Task: estimate the HSE06 + spin-orbit coupling result for holes in Li4(OH)3Br (space group P21/m) (remark: The holes are so heavy that they may hop rather than move in bands, which the calculation assumes).
Answer: Seebeck coefficient S at T = 900 K and doping concentration 1e+18 cm⁻³ 846 μV K⁻¹, Seebeck coefficient S at T = 900 K and doping concentration 1e+19 cm⁻³ 647 μV K⁻¹, Seebeck coefficient S at T = 900 K and doping concentration 1e+20 cm⁻³ 449 μV K⁻¹ and Seebeck coefficient S at T = 900 K and doping concentration 1e+21 cm⁻³ 253 μV K⁻¹